Ta<sub>3</sub>W<sub>2</sub>Mo<sub>3</sub> [Imm2], (010)-plane biaxial strain: +1%, cell clamped out of plane / EAM (force field) / ΔE vs. the undeformed cell: 5.618 meV atom⁻¹ / mean in-plane stress (negative in compression): 5.325 GPa
Hf<sub>4</sub>FeCu<sub>3</sub> [Pmmm], +1.6% isotropic strain within the (001) plane / PET-OMat-S (machine-learned potential) / ΔE vs. the undeformed cell: 5.095 meV atom⁻¹ / mean in-plane stress (negative in compression): 3.013 GPa
Mg4SnSiO8 [P3m1], +2% uniaxial strain along [1-100] / PET-OMAD-S (machine-learned potential) / ΔE vs. the undeformed cell: 0.644 meV atom⁻¹ / uniaxial stress (+ tensile, − compressive): 0.555 GPa
ordered Hg<sub>0.5</sub>Zn<sub>0.5</sub>S<sub>0.75</sub>Te<sub>0.25</sub> [R3m], +1% isotropic strain within the (11-20) plane / PET-MAD-S 1.6 (machine-learned potential) / ΔE vs. the undeformed cell: 1.539 meV atom⁻¹ / mean in-plane stress (negative in compression): 0.959 GPa